Simulation summary

r2SCAN+rVV10 predicts that monoclinic C16H17NO4SZn (space group P21, #4) has an elastic modulus c11 of 27.0 GPa, an elastic modulus c12 of 9.6 GPa, an elastic modulus c13 of 6.3 GPa, an elastic modulus c22 of 22.9 GPa, an elastic modulus c23 of 7.7 GPa and an elastic modulus c33 of 17.5 GPa.

r2SCAN+U gives AgNi2TeO6 (space group P1) an electron density-of-states effective mass of 2.6 m₀, a Nc at 300 K of 1.1e+20 cm⁻³, a CB1–CB2 separation within the CBM spin channel of 2.39 eV, an absolute energy difference between the majority- and minority-spin conduction band edges of 1.46 eV, an effective hole mass of 1.9 m₀ and a valence-band density-of-states effective mass of 1.6 m₀.

r2SCAN gives monoclinic barium lanthanum manganese nitride BaLaMnN4 (space group P21/m, #11) an elastic modulus c44 of 26.7 GPa, an elastic modulus c55 of 29.2 GPa, an elastic modulus c66 of 22.3 GPa, an elastic modulus c15 of -21.7 GPa, an elastic modulus c25 of 1.4 GPa and an elastic modulus c35 of -8.9 GPa.

r2SCAN+U+rVV10 gives monoclinic magnesium manganese iodide Mg5MnI12 (space group C2/m, #12) a cell volume per atom of 34.3 Å³/atom.

r2SCAN gives Sc4GeC2Sb (space group P-6m2) a product of resistivity and electron mean free path along the least favourable axis of 181 ×10⁻¹⁶ Ω m².

r2SCAN gives AgCrTaS4 (space group Imma) a saturation magnetization of 0.29 T and a spin polarization ratio at the Fermi level of 49 %.

HSE06 predicts that antiperovskite RhFe3N has a calculated band-gap energy of 0.00 eV.

r2SCAN+rVV10 gives monoclinic barium cadmium bismuth phosphide Ba2CdBiP (space group P21/m, #11) an average QTAIM charge of Ba of 1.33 e, an average QTAIM charge of Cd of 0.08 e, an average QTAIM charge of Bi of -1.19 e and an average QTAIM charge of P of -1.55 e.

r2SCAN gives orthorhombic yttrium silicide Y2Si (space group Cmcm, #63) an Y–Si nearest-neighbor distance of 2.92 Å.

r2SCAN gives monoclinic Ti2La2O7 an Eg (r2SCAN, no SOC) of 3.31 eV. As measured, it has an optical gap of 4.0 eV.

HSE06 gives BaNb3O7N (space group Cm) a calculated band-gap energy of 2.52 eV.

r2SCAN shifted to the HSE06 gap predicts that orthorhombic Ca4NF5 (space group Immm, #71) has a direct-transition absorption onset at α = 1 × 10⁴ cm⁻¹ of 3.65 eV, a calculated optical absorption onset relative to Eg of 0.09 eV, a direct-transition absorption onset at α = 10 × 10⁴ cm⁻¹ of 4.83 eV, a direct absorption coefficient at 589 nm of 0.00 per μm and an ideal PCE at 0.5 μm absorber thickness (direct transitions only) of 0.7 %.